Calculated properties

an added W atom in a-W39Si23N38 (relaxed from the largest voids, mean over sites) was studied in PBEsol on r2SCAN geometries (remark: the same calculation in r2SCAN missed its lab check; a learned potential made the glass; the glass settled further at some sites; other atoms move most in some hops; single hops understate the barrier to diffusion), where its activation energy of the lowest-barrier elementary jump equals 2.21 eV and its E_sol at the saddle point of the easiest hop, referenced to bulk W equals 2.31 eV.
The reaction Ru(EtCp)2 → C14H17Ru* + H* (by C-H scission; Ru(EtCp)2 = bis(ethylcyclopentadienyl)ruthenium) at a full inhibitor layer of HCOOH (bound by HCOOH → CHO2* + ½ H2; 6.7 per nm²) on clean copper (111) surface (1.48 nm² cell) was studied in optB88-vdW//r2SCAN+rVV10 (remark: not checked against measurements; the inhibitors move aside, over an unknown barrier), where its adsorbed-product state energy with respect to the isolated reactants equals 0.85 eV.
O2 adsorbed on monolayer WSe2 (freestanding) (coverage 0.66 per nm², intact) was studied in ωB97M-V//r2SCAN+rVV10 (remark: not checked against measurements), where its E_ads (negative for stable adsorption) equals -0.11 eV.
Within r2SCAN, an O atom (of a hydroxyl; neighbours In at 2.23 Å (which has 6 O), In at 2.25 Å (6 O); H at 0.986 Å; 0.99 Å from the defect) at interstitial H (charge -1; as a hydroxyl; nearest metals Ga at 2.3 Å, In at 2.6 Å, In at 2.7 Å, Ga at 2.7 Å and In at 2.9 Å) in a-InGaZnO (In:Ga:Zn = 2:2:1) (remark: not checked against measurements; a learned potential made the glass; the structure isn't a minimum in HSE06; metals trap two of the electrons, and in HSE06 such forms are almost never as stable as charge +1; without the cell's charged background, about 0.2 eV higher per unit of positive charge; with the core hole its sign may differ) is found to have an initial-state chemical shift of the O 1s binding energy from its mean in the defect-free film of -0.38 eV and an initial-state O 1s core-level binding energy shift relative to the same atom in the defect-free structure of 0.05 eV.
Within r2SCAN+rVV10//rev-vdW-DF2, CH3C(CH3)NH on Si-terminated TaSi2(10-12) (remark: the same calculation in rev-vdW-DF2 missed its lab check on binding energies) is found to have an adsorption Gibbs free energy ΔG_ads(T, p) at T = 200 °C and p = 10 Pa, harmonic approximation of -0.41 eV, an adsorption Gibbs free energy ΔG_ads(T, p) at T = 300 °C and p = 10 Pa, harmonic approximation of -0.12 eV and an adsorption Gibbs free energy ΔG_ads(T, p) at T = 400 °C and p = 10 Pa, harmonic approximation of 0.18 eV.
the cleavage of the Si–H bond in the Si(GeH3)F2–H cluster model of SiGe by OH⁻ in aqueous solution (3 further explicit waters, etchant at 1 mol/L, associative path) was studied in r2SCAN-D4/SMD//B3LYP-D4 (remark: this method missed its lab check; the change with temperature is unreliable; another path, with a much lower barrier, may be taken instead), where its log10 of the reaction rate per bond in 1/s from the Eyring equation at 80 °C with 1 M etchant equals 3.6.
Within PBE0-D3(BJ)//ωB97X-D3(BJ), the gas-phase dissociative electron attachment e⁻ + PhNO2 → Ph + NO2⁻ (parent molecule: nitrobenzene) (remark: not checked against measurements) is found to have a thermochemical reaction threshold ΔE(0 K) of 1.01 eV.
Within LAK on r2SCAN geometries, a Ga atom (bonded to 4 O; to 5 O without the defect; 3.21 Å from the defect) at interstitial H (charge -1; as a hydroxyl; nearest metals Ga at 2.6 Å, Zn at 2.6 Å, Ga at 2.7 Å, Zn at 2.7 Å and In at 3.0 Å) in amorphous InGaZnO4 (cooled at 270 K/ps) (remark: such values missed their lab check; a learned potential made the glass; it may ionize in a larger cell; metals trap two of the electrons, and in HSE06 such forms are almost never as stable as charge +1; includes a lasting rearrangement of the glass) is found to have a NQCC C_Q for Ga-71 of 23.9 MHz.